ordered In0.125Al0.875N (Cm, no. 8), Ru interstitial (Ru_i), chemically ordered alloy | r2SCAN (remark: this charge state isn't settled) | minimum Ru–N interatomic distance in charge state +3 2.07 Å | minimum Ru–N interatomic distance in charge state +2 2.18 Å | minimum Ru–N interatomic distance in charge state +1 2.23 Å | minimum Ru–N interatomic distance in charge state -1 2.05 Å | minimum Ru–N interatomic distance in charge state -2 2.08 Å
ordered Ga0.125Al0.875N (Cm, no. 8), Ru interstitial (Ru_i), chemically ordered alloy | r2SCAN | minimum Ru–N interatomic distance in charge state +3 2.03 Å | minimum Ru–N interatomic distance in charge state +2 2.16 Å | minimum Ru–N interatomic distance in charge state +1 2.16 Å | minimum Ru–N interatomic distance in charge state -1 2.01 Å | minimum Ru–N interatomic distance in charge state -2 2.09 Å
ordered Sc0.125Al0.875N (Cm, no. 8), Ru on the Al site (Ru_Al), ordered-alloy cell, site 2a, N coordination number 4, mean interatomic distance to these N atoms 1.91 Å | DD-RSH-CAM | minimum Ru–N interatomic distance in charge state 0 2.00 Å | Δr(Ru) from the lattice site, q = 0 0.33 Å | minimum Ru–N interatomic distance in charge state -1 2.12 Å | Δr(Ru) from the lattice site, q = -1 0.08 Å | minimum Ru–N interatomic distance in charge state -2 2.24 Å | Δr(Ru) from the lattice site, q = -2 0.25 Å
wurtzite GaN (P63mc), Ru on Ga's site | DD-RSH-CAM | minimum Ru–N interatomic distance in charge state +3 1.85 Å | Δr(Ru) from the lattice site, q = +3 0.04 Å | minimum Ru–N interatomic distance in charge state +2 1.87 Å | Δr(Ru) from the lattice site, q = +2 0.07 Å | minimum Ru–N interatomic distance in charge state +1 1.92 Å | Δr(Ru) from the lattice site, q = +1 0.07 Å
w-indium(III) nitride, Ru interstitial (Ru_i) | DD-RSH-CAM | minimum Ru–N interatomic distance in charge state +4 1.85 Å | minimum Ru–N interatomic distance in charge state +3 1.85 Å | minimum Ru–N interatomic distance in charge state +2 2.29 Å
YAl3N4 (Cm, no. 8), Ru on the Y site (Ru_Y), chemically ordered alloy | HSE06 | minimum Ru–N interatomic distance in charge state 0 2.00 Å | Δr(Ru) from the lattice site, q = 0 0.10 Å | minimum Ru–N interatomic distance in charge state -1 2.06 Å | Δr(Ru) from the lattice site, q = -1 0.17 Å | minimum Ru–N interatomic distance in charge state -2 2.07 Å | Δr(Ru) from the lattice site, q = -2 0.34 Å
anosovite-type tantalum(V) nitride, Ru interstitial (Ru_i) | HSE06 | minimum Ru–N interatomic distance in charge state +5 2.09 Å | minimum Ru–N interatomic distance in charge state +4 2.13 Å | minimum Ru–N interatomic distance in charge state +2 2.07 Å | minimum Ru–N interatomic distance in charge state +1 2.15 Å | minimum Ru–N interatomic distance in charge state 0 2.14 Å
h-BN (P63/mmc), Ru on B's site | r2SCAN+rVV10 | minimum Ru–N interatomic distance in charge state -1 1.99 Å | Δr(Ru) from the lattice site, q = -1 1.37 Å | minimum Ru–N interatomic distance in charge state -2 1.99 Å | Δr(Ru) from the lattice site, q = -2 1.06 Å